Computed values

Formula & Symmetry & Case & Functional & Remark & Result \\
\hline
MoOF$_{4}$ (molybdenum oxide tetrafluoride) & P2$_{1}$/c & - & r²SCAN+rVV10 and r²SCAN & - & mean longitudinal polar phonon 49 meV \\
Nb$_{3}$Si(PO$_{4}$)$_{6}$ & R3 & - & r2SCAN meta-GGA & has imaginary modes & most imaginary phonon frequency -267 cm-1 \\
magnesium beryllium sulfide MgBe$_{2}$S$_{3}$ & Cc & at T = 300 K & r2SCAN meta-GGA & - & median free path (heat carriers) 120 nm; median speed (heat carriers) 4.0 km/s; median lifetime (heat carriers) 25 ps \\
calcium bismuth iron oxide CaBi$_{2}$FeO$_{6}$ & R3 & - & r²SCAN+U and HSE06 & - & largest longitudinal e 2.40 C/m²; largest longitudinal d 23.3 pC/N; largest shear d 44.1 pC/N; size of hydrostatic d 11.3 pC/N; largest longitudinal g 61.4 mV m/N; largest thickness coupling k2 10.1 % \\
orthorhombic silicon diarsenide & - & holes & HSE06 + spin-orbit coupling & - & Seebeck coefficient at 600 K (doping 1e+18 per cm³) 550 μV/K; Seebeck coefficient at 600 K (doping 1e+19 per cm³) 355 μV/K; Seebeck coefficient at 600 K (doping 1e+20 per cm³) 183 μV/K; Seebeck coefficient at 600 K (doping 1e+21 per cm³) 58 μV/K \\
lanthanum bismuth selenide LaBiSe$_{3}$ & P2$_{1}$/m & - & r²SCAN+rVV10 & - & rms displacement along one axis at 298 K (La) 0.100 Å; rms displacement along one axis at 298 K (Bi) 0.111 Å; rms displacement along one axis at 298 K (Se) 0.105 Å \\
GeWF6 & R-3 & - & r²SCAN+U and HSE06 & has imaginary modes & static permittivity 33.8 \\
Ag$_{2}$CdSiSeS$_{3}$ & Cm & at T = 300 K & r2SCAN meta-GGA & - & frequency below which heat is carried (50%) 24 cm-1; frequency below which heat is carried (90%) 93 cm-1 \\
bixbyite lutetia & - & - & r2SCAN meta-GGA & - & rms displacement along one axis at 0 K (Lu) 0.028 Å; rms displacement along one axis at 0 K (O) 0.053 Å \\
Sr3Al3Ge2SbO14 & P321 & - & r2SCAN meta-GGA & - & highest mode slope 4.8 cm-1/GPa; highest mode Gruneisen parameter 0.59; least Gruneisen parameter of modes from 50 cm-1 -0.6; bulk modulus 108 GPa \\
Sr3La4O9 & Cc & electrons & r²SCAN + spin-orbit coupling & - & Seebeck coefficient at 900 K (doping 1e+18 per cm³) -738 μV/K; Seebeck coefficient at 900 K (doping 1e+19 per cm³) -540 μV/K; Seebeck coefficient at 900 K (doping 1e+20 per cm³) -342 μV/K; Seebeck coefficient at 900 K (doping 1e+21 per cm³) -152 μV/K \\
barium nickel platinum oxide Ba$_{2}$NiPtO$_{6}$ & P$\bar{3}$m1 & electrons & r²SCAN+U + spin-orbit coupling & The undoped crystal's own electrons and holes change the coefficient by 10 μV/K or more up to 10¹⁸ per cm³ at 900 K, and the second set's often at heavier doping and lower temperature too. Those values hang on the gap, and on giving electrons and holes the same relaxation time. HSE06 gives these bands a gap of 2.47 eV & highest power factor over relaxation time (300 K) 14 ×10¹⁰ W/(m K² s); highest power factor over relaxation time (600 K) 25 ×10¹⁰ W/(m K² s); highest power factor over relaxation time (900 K) 31 ×10¹⁰ W/(m K² s) \\
Ba$_{4}$As$_{2}$Te & I4$_{1}$/amd & - & r²SCAN and r²SCAN+rVV10 & has imaginary modes & electronic permittivity 6.42; refractive index 2.53; birefringence 0.129; reflectance below the gap 0.188; electronic polarisability 45.9 Å³ per formula unit; highest polar longitudinal frequency 181 cm-1 \\
intermetallic La$_{2}$IrIn$_{8}$ & P4/mmm & - & r2SCAN meta-GGA & - & resistivity at 300 K 22.0 μΩ cm \\
magnesium nickel cobalt oxide MgNi$_{4}$CoO$_{8}$ & P$\bar{1}$ & - & r²SCAN+U & without LO-TO splitting & top optical phonon 626 cm⁻¹ \\
Ca5Si2N6 & C2/c & at 600 K & r2SCAN meta-GGA & - & median free path (heat carriers) 1.2 nm; median speed (heat carriers) 2.2 km/s; median lifetime (heat carriers) 0.58 ps \\